Q: What does rev-vdW-DF2 give for the band of the antisymmetric Si-O stretch of O bonded to two Si (one mode per cell) at the reacting site after the step O-H* + SiMe3(NMe2) → O-SiMe3* + HNMe2 on Si₀.₅Ge₀.₅(100) in which the dimer Si carries OH and the dimer Ge carries H, alternating sides along the row (simulation cell of 1.2 nm²) (remark: not checked against measurements; one random arrangement of the alloy; the product may have lower forms)?
A: The infrared intensity I⊥ (per cell, field perpendicular to the surface plane) is 190 km/mol.

Q: What does rev-vdW-DF2 give for the band of the antisymmetric N-C stretch of CH3 bonded to N (one mode per cell) at the reacting site after the step SiMe3(NMe2) → SiMe3* + NMe2* on unpassivated Ge(100) reconstructed into asymmetric dimers with p(2×2) periodicity (simulation cell of 1.3 nm²) (remark: not checked against measurements; the product may have lower forms)?
A: The infrared intensity I⊥ (per cell, field perpendicular to the surface plane) is 2.1 km/mol.

Task: estimate the rev-vdW-DF2 result for the band of the C-C stretch of CH3 bonded to C (mixed with the antisymmetric deformation of CH3 bonded to C; one mode per cell) at the reacting site after the step Pt(MeCp)Me3 → Pt(MeCp)Me2* + Me* on bare Ir(111) (1.0 nm² cell) (remark: not checked against measurements; other bonds also changed, which the equation doesn't show; the product may have lower forms).
Answer: infrared intensity I⊥ (per cell, field perpendicular to the surface plane) 6.0 km/mol

Task: estimate the GGA-PBEsol result for the band of the symmetric Si-C stretch of CH3 bonded to Si (one mode per cell) at the reacting site after the step SiMe3(NMe2) → SiMe3* + NMe2* on θ_O = 0.5 ML on Mo(110), threefold hollow sites, (2×1) (simulation cell of 1.1 nm²) (remark: not checked against measurements; the product may have lower forms).
Answer: infrared intensity I⊥ (per cell, field perpendicular to the surface plane) 0.5 km/mol

Task: estimate the GGA-PBEsol result for the band of the bend of CH bonded to two C and Hf (the 5th highest in wavenumber of 6 such; 2 modes per cell) at the reacting site before the step O-H* + (O)2Hf(C5H5)(NMe2)* → (O)3Hf(C5H5)* + HNMe2 (earlier: HfCp(NMe2)3 binds at O-H and loses NMe2 as HNMe2, then the grafted group loses NMe2 as HNMe2 to another O-H) on amorphous SiO₂ with a surface OH density of 4.1 nm⁻² (simulation cell of 1.5 nm²) (remark: not checked against measurements; one small patch, and a learned potential made the glass).
Answer: infrared intensity I⊥ (per cell, field perpendicular to the surface plane) 5.4 km/mol

Q: What does GGA-PBEsol give for the band of the up-and-down vibration of H bonded to three W (mixed with the in-plane vibration of H bonded to three W; one mode per cell) at the reacting site after the step aniline → NHPh* + H* (aniline dissociates at a bond to H) on bare W(110) (1.1 nm² cell) (remark: not checked against measurements; the product may have lower forms)?
A: The infrared intensity I⊥ (per cell, field perpendicular to the surface plane) is 0.7 km/mol.

Q: What does r2SCAN+rVV10 give for the band of the antisymmetric Ga-N stretch of N bonded to three Ga and Si (mixed with the Ga-N stretch of N bonded to two C and Ga; the lower in wavenumber of 2 such; one mode per cell) at the reacting site after the step SiMe3(NMe2) → SiMe3* + NMe2* on bare GaN(10-10) (1.0 nm² cell) (remark: not checked against measurements; the product may have lower forms)?
A: The infrared intensity I⊥ (per cell, field perpendicular to the surface plane) is 1.5 km/mol.

Q: What does r2SCAN+rVV10 give for the band of the In-O stretch of OH bonded to Hf and In (one mode per cell) at the reacting site after the step O-HfCl3* + H2O → O-HfCl2(OH)* + HCl (earlier: HfCl4 binds at O-H and loses Cl as HCl) on amorphous InGaZnO4 with 6.9 OH per nm² (1.2 nm² cell) (remark: not checked against measurements; one small patch, and a learned potential made the glass; other bonds also changed, which the equation doesn't show; the product may have lower forms)?
A: The infrared intensity I⊥ (per cell, field perpendicular to the surface plane) is 11 km/mol.

Task: estimate the GGA-PBEsol result for the band of the symmetric C-H stretch of CH3 bonded to N (the higher in wavenumber of 2 such; one mode per cell) at the reacting site after the step N-H* + Hf(NMe2)4 → N-Hf(NMe2)3* + HNMe2 on amorphous Si3N4 with 4.3 NH2 and 4.3 NH per nm² (1.2 nm² cell) (remark: not checked against measurements; one small patch, and a learned potential made the glass; the product may have lower forms).
Answer: infrared intensity I⊥ (per cell, field perpendicular to the surface plane) 30 km/mol

Q: What does GGA-PBEsol give for the band of the bend of OH bonded to three Al (the lower in wavenumber of 2 such; one mode per cell) at the reacting site before the step O-H* + HfCl4 → O-HfCl3* + HCl on amorphous Al₂O₃ with a surface OH density of 7.2 nm⁻² (simulation cell of 1.1 nm²) (remark: not checked against measurements; one small patch, and a learned potential made the glass; other bonds also changed, which the equation doesn't show; rough, from few k-points)?
A: The total in-plane IR intensity per cell (both components added) is 470 km/mol.

Task: estimate the GGA-PBEsol result for the band of the bend of PH bonded to Ga, In and P (the lower in wavenumber of 2 such; one mode per cell) at the reacting site before the step Zn(CH3)2(g) + H* → ZnCH3* + CH4(g) (at a surface P atom; with one H on each dimer) on H-capped In₀.₅Ga₀.₅P(001)-(2×2) (simulation cell of 1.3 nm²) (remark: not checked against measurements; rough, from few k-points).
Answer: total in-plane IR intensity per cell (both components added) 180 km/mol

Q: What does r2SCAN+rVV10 give for the band of the symmetric C-H stretch of CH3 bonded to Al (one mode per cell) at the reacting site before the step Cl* + AlMe2* → AlMe2Cl (earlier: AlMe2Cl monomer dissociates at its bond to Cl) on clean Rh(111) surface (simulation cell of 1.0 nm²) (remark: not checked against measurements)?
A: The infrared intensity I⊥ (per cell, field perpendicular to the surface plane) is 3.8 km/mol.